First-principles data

Calculations on cubic LaY₃P₄ in #221 with HSE06 (remark: doubtful: it includes the strain energy of another functional's geometry) yield a mixing energy relative to LaP and YP in the Fm3̄m structure of 42.15 meV atom⁻¹.